First-principles data

At the ωB97M-V/SMD//B3LYP-D4 with no outer waters level, aqueous [TaO(C6H4O2)(OH)3]²⁻ (octahedral, singlet, ligand bound by 2 phenolic O; ligand, in any protonation state: catecholate) shows a q_IAO(Ta) of 1.86 e, an IAO charge on the benzene-1,2-diolate ligand of -1.34 e, an average OH ligand charge (IAO) of -0.54 e, an IAO atomic charge of the oxido ligand of -0.89 e and a most positive IAO partial charge among the hydrogen atoms of 0.390 e.